Calculations on cubic SnAuCu (F4̄3m) with DFT-PBEsol yield a resistivity times mean free path, ρλ (mean over directions) of 9.025 10⁻¹⁶ Ω m².

Calculations on tetragonal GaZn₂Lu₃ (P4/mmm) with DFT-PBEsol yield a bulk modulus of 76 GPa.